Computed values

formula; symmetry; functional; mean distance from the Pd site to its 4 nearest neighbours [Å]
Pd2WTiSi2; P2_1/m; r²SCAN; 2.424